Calculated properties

| crystal | case | method | remark | minimum energy thermochemically required for the reaction at 0 K [eV] |
|---|---|---|---|---|
| gas-phase ion-pair formation e⁻ + SnH2(PMe3) → SnH2⁻ + PMe3⁺ + e⁻ | - | ωB97M-V//ωB97X-D3(BJ) | not checked against measurements | 7.78 |
| the gas-phase dissociative electron attachment e⁻ + GaHF2 → GaHF + F⁻ | - | r²SCAN-D4//ωB97X-D3(BJ) | not checked against measurements | 2.08 |
| gas-phase dissociative ionization e⁻ + APTES → CH3CH2OSi(CH2CH2)(OCH2CH3)2⁺ + CH2NH2 + 2 e⁻ | parent molecule: (3-aminopropyl)triethoxysilane | B2GP-PLYP-D3(BJ)//ωB97X-D3(BJ) | not checked against measurements | 9.55 |
| the gas-phase dissociative electron attachment e⁻ + Mo(CO)(PH3) → Mo(PH3)⁻ + CO | - | PBE0-D3(BJ)//ωB97X-D3(BJ) | not checked against measurements; a ground state's spin is unsure; the neutral has a lower form | 1.28 |
| dissociative electron attachment to gas-phase VI<sub>4</sub> yielding I⁻ and VI<sub>3</sub> | - | r²SCAN-D4//ωB97X-D3(BJ) | not checked against measurements | -0.88 |
| the gas-phase ion-pair formation e⁻ + Sn(hmds) → Sn⁺ + hmds⁻ + e⁻ | hmds: bis(trimethylsilyl)amido | PBE0-D3(BJ)//ωB97X-D3(BJ) | not checked against measurements | 7.90 |
| gas-phase dissociative ionization e⁻ + AuMe(N2) → AuMe + N2⁺ + 2 e⁻ | - | B2GP-PLYP-D3(BJ)//ωB97X-D3(BJ) | not checked against measurements | 16.19 |
| the gas-phase dissociative ionization e⁻ + Si(vinyl)F → SiF + C2H3⁺ + 2 e⁻ | - | PBE0-D3(BJ)//ωB97X-D3(BJ) | not checked against measurements | 12.27 |